Computed values

compound & space group & theory & density of states within about 0.2 eV of the Fermi level [states/eV per atom] \\
\hline
Ta5Ru & C2/m & r²SCAN & 0.671 \\